Simulation summary

tetragonal Ag1 B1 Se4 Sn1 [I-4] was studied in G0W0@r2SCAN, where its smallest direct quasiparticle gap from G0W0 on top of r2SCAN equals 2.22 eV and its offset of the smallest direct gap above the band gap in G0W0 starting from r2SCAN equals 0.07 eV. Within r2SCAN, orthorhombic Ni1 Se1 Si1 [Pca21] is found to have a ρ of 5.97 g/cm³, a formation energy with respect to competing phases of 202 meV per atom and a cohesive energy per atom of 4.27 eV per atom. Within r2SCAN+rVV10, tetragonal Li1 Mn1 Sb1 [P4/nmm] is found to have an electron density-of-states effective mass of 3.46 mₑ, a minimum directional electron effective mass of 1.28 mₑ, a heaviest principal electron mass of 2.17 mₑ, an interband spacing to the next-higher band at the electron band edge of 0.00 eV, a hole density-of-states effective mass of 2.86 mₑ and a lowest hole effective mass in any crystal direction of 0.73 mₑ. triclinic Ba1 O3 Sb1 [P-1] was studied in r2SCAN, where its static dielectric constant equals 32.1. Within anisotropic Eliashberg theory in PBEsol, tetragonal Cu1 Lu1 Sb2 [P4/nmm] is found to have a superconducting transition temperature from anisotropic Eliashberg theory of 0.2 K. Within HSE06, tetragonal Ca1 Li4 N2 [I41/amd] is found to have a theoretical energy band gap of 2.25 eV. rhombohedral K1 Te2 Y3 Zn4 [R-3m] was studied in r2SCAN, from the Fermi surface, where its average plasma frequency ωp equals 2.22 eV. inverse perovskite barium lithium fluoride was studied in r2SCAN, where its theoretical energy band gap equals 7.40 eV. When it is measured, the band gap is 9.8 eV. cassiterite (tin(IV) oxide) was studied in r2SCAN+rVV10, where its static dielectric constant equals 11.1. Measurements on it find a static permittivity of 9 (ceramic). Within r2SCAN, Na2Ag [I4/mcm] is found to have a V/N of 26.6 Å³ per atom. Within DD-r2SCANH with spin-orbit coupling, triclinic Nb2 Se9 [P-1] is found to have a difference between the lowest direct and fundamental band gaps (E_dir − Eg) in DD-r2SCANH of 0.04 eV. orthorhombic B1 F5 In2 [Pnnm] was studied in r2SCAN, where its formation enthalpy equals -2.49 eV per atom. Within r2SCAN, Tl2YSbS4 [R-3m] is found to have a highest hole effective mass in any crystal direction of 0.47 mₑ, a hole density-of-states effective mass of 0.36 mₑ, a separation ΔE between the top valence band and the next lower band at the hole band edge of 1.32 eV, a smallest separation ΔE_min to the next band for near-edge hole states of 0.97 eV and a maximum electron or hole effective mass over all directions of 0.59 mₑ. tetragonal Ge2 La1 Os2 [I4/mmm] was studied in isotropic Eliashberg theory in PBEsol, where its superconducting critical temperature Tc from the isotropic Eliashberg equations equals 0.0 K. Within r2SCAN, Nb2AlN [P63/mmc] is found to have a ρ of 6.76 g/cm³, a formation energy with respect to competing phases of 132 meV per atom, a cohesive energy per atom of 6.13 eV per atom and an electronic density of states at the Fermi level N(EF) of 0.26 per eV per atom. Within r2SCAN+D4, monoclinic ordered GeI0.5Cl3.5 [Cm] is found to have a theoretical energy band gap of 3.34 eV.